First-principles data

trigonal Hf<sub>2</sub>ZrBa<sub>3</sub>O<sub>9</sub> (space group P-3m1) by r²SCAN → elastic tensor component C<sub>33</sub> 296.7 GPa, elastic tensor component C<sub>44</sub> 114.1 GPa